Calculated properties

Within GGA-PBEsol, the (100) K2CaBr4 surface [C2/m] (6.1 Å thick) is found to have an electron affinity (EA) of 1.71 eV.
Sn substituting for Si in ZrCo3Si2 [P6/mmm] (1 in 12) was studied in HSE06 hybrid DFT, where its density of electronic states g(E) within roughly 0.4 eV on either side of the Fermi level equals 0.316 states/eV per atom.
Within CHGNet 0.3.0 (machine-learned potential), Nb8FeCo7Si8 [Fmm2] (close pair) is found to have a defect–defect interaction energy (negative if attractive) of 0.004 eV.
Within r2SCAN meta-GGA, YNi2In [P63/mmc] is found to have a density of electronic states g(E) within roughly 0.4 eV on either side of the Fermi level of 0.647 states/eV per atom.
Cr2TaNbC4 [R-3m] was studied in HSE06 hybrid DFT, where its density of electronic states g(E) within roughly 0.4 eV on either side of the Fermi level equals 0.175 states/eV per atom, its spin polarisation near the Fermi level equals 17.24 % and its max. atomic spin moment ms equals 2.530 Bohr magnetons.
MoCrAs2P2 [Cm] was studied in r2SCAN+rVV10, where its formation enthalpy equals -0.29 eV/atom.
Within rVV10, Mg substituting for Ti in ZrTiSe4 [P2/m] (1 in 4) is found to have a substitution energy of 1.60 eV.
Within HSE06 hybrid DFT, Co2Hf3Si4 [C2/m] is found to have a calculated Eg of 0.00 eV.
Within rVV10, Co_Sn in SnSb2Te4 [R-3m] (substitution level 1/4) (remark: doubtful: the moment doesn't fit the electron count, so bands are partly filled on this k-mesh) is found to have a total spin moment ms of the cell of 2.476 Bohr magnetons and a max. atomic spin moment ms of 1.832 Bohr magnetons.
Ca4Sn8Bi5Sb3 [Cm] was studied in GGA-PBEsol, where its formation enthalpy equals -0.35 eV/atom.
Within DFT-LDA, neutral Mg_In in Mg9In4 [I4/m] (supercell of 39 atoms, under magnesium-rich conditions) (remark: doubtful: it includes the strain energy of another functional's geometry) is found to have a formation energy of 0.01 eV.
Neutral Al_Mg in MgAl2Se4 [P-42m] (28-atom host supercell, chemical potentials taken from the elemental phases) was studied in HSE06 hybrid DFT (remark: doubtful: it includes the strain energy of another functional's geometry), where its formation energy equals 2.66 eV.
Cd_Ga (site 1 of 3) in In2Ga5Sb7 [I-4m2] (substitution level 1/10) was studied in HSE06 hybrid DFT (remark: doubtful: it includes the strain energy of another functional's geometry), where its substitution energy equals 0.83 eV.
Within r2SCAN meta-GGA, the (001) surface of Ni2SeTe2 [P-1] (9.9 Å film) is found to have a calculated Eg of 0.00 eV.
the (10-10) LaPdGa surface [P-62m] (6.2 Å thick) was studied in GGA-PBEsol (remark: doubtful), where its density of electronic states g(E) within roughly 0.2 eV on either side of the Fermi level equals 0.774 states/eV per atom.
Within GGA-PBEsol, V2AgGa [P21/m] is found to have a density of electronic states g(E) within roughly 0.4 eV on either side of the Fermi level of 0.744 states/eV per atom, a Hill shear modulus of 56.33 GPa, a modulus of elasticity (Hill average) of 149.9 GPa, an ω_max(Γ) of the simulation cell of 317.7 cm⁻¹, a ν (Hill average) of 0.330 and an isotropic aggregate VP of 5.259 km s⁻¹.
The (11-20) surface of NiCuF6 [R-3] (9.7 Å film) was studied in r2SCAN meta-GGA (remark: doubtful), where its surface formation energy equals 0.77 J m-2.
Within HSE06 hybrid DFT, a neutral Au vacancy (site 2 of 4) in Au7In6Sb2 [P-3m1] (45-atom cell, from the pure elements) (remark: doubtful: it includes the strain energy of another functional's geometry) is found to have a formation energy of 0.45 eV.
Neutral O_i in NaHCN2 [Pbcm] (40-atom host supercell, chemical potentials taken from the elemental phases) was studied in GGA-PBEsol, where its formation energy equals -0.40 eV.
Neutral Au_i in AuRhO2 [P63/mmc] (32-atom host supercell, chemical potentials taken from the elemental phases) was studied in optB88-vdW (remark: doubtful: it includes the strain energy of another functional's geometry), where its formation energy equals 6.45 eV.
Within GGA-PBEsol, BeCu2I4 [I-42m] is found to have a lowest zone-centre optic mode frequency (negative when imaginary) of 52.56 cm⁻¹.
LuScMn2Ru2Si4 [C222] was studied in HSE06 hybrid DFT, where its volume per atom equals 15.7 A^3/atom.
Neutral V_Te in TeAsI [P21/m] (24-atom simulation cell) was studied in HSE06+D3(BJ), where its calculated largest gap near EF equals 1.399 eV and its calculated HOMO-LUMO gap equals 1.399 eV.
Fe_Se (site 2 of 2) in β-selenium(IV) oxide [Pmc21] (substitution level 1/8) was studied in r2SCAN-L, where its total spin moment ms of the cell equals 4 Bohr magnetons and its max. atomic spin moment ms equals 2.949 Bohr magnetons.
C substituting for N (next to 4 Ti) in ZrTi2N2O3 [C2/m] (1 in 12) was studied in GGA-PBEsol, where its total spin moment ms of the cell equals 1 Bohr magnetons and its max. atomic spin moment ms equals 0.401 Bohr magnetons.
Within mBEEF, the (100) YCu2Ga2 surface [P4/nmm] (4.0 Å thick) is found to have a density of electronic states g(E) within roughly 0.2 eV on either side of the Fermi level of 0.722 states/eV per atom.
Within HSE06 hybrid DFT, neutral Cu_La in La2Ir3CuP4 [P-4m2] (30-atom host supercell, chemical potentials taken from the elemental phases) (remark: doubtful: it includes the strain energy of another functional's geometry) is found to have a formation energy of 5.01 eV.
CaNi2Ga2 [P4/nmm] was studied in r2SCAN meta-GGA, where its lattice parameter a equals 4.148 Å, its c-axis lattice parameter equals 9.540 Å, its calculated density equals 6.006 g/cm^3, its average distance from each atom to its closest neighbor equals 2.532 Å and its shortest nearest-neighbor distance equals 2.376 Å.
Within r2SCAN meta-GGA, a neutral Sn-on-Mg antisite (14-fold site) in BaMg6Sn2 [P4/mmm] (36-atom cell, from the pure elements) is found to have a formation energy of -0.18 eV.
Al_B in MnB2TiO6 [R-3] (dopant: Al, 7.14%) was studied in r2SCAN+rVV10, where its total spin moment ms of the cell equals 35 Bohr magnetons and its max. atomic spin moment ms equals 4.422 Bohr magnetons.
Neutral v_Ti (site 1 of 2) in Ti2VMo5N4 [Pmm2] (24-atom simulation cell) was studied in r2SCAN meta-GGA, where its mean radial displacement of the defect's first coordination shell (positive outward) equals 0.021 Å and its maximum change in position of a host atom equals 0.109 Å.
the (001) Ti5Ru6As surface [Immm] (19.3 Å thick) was studied in BEEF-vdW (remark: doubtful: it includes the strain energy of another functional's geometry), where its surface formation energy equals 2.70 J m-2.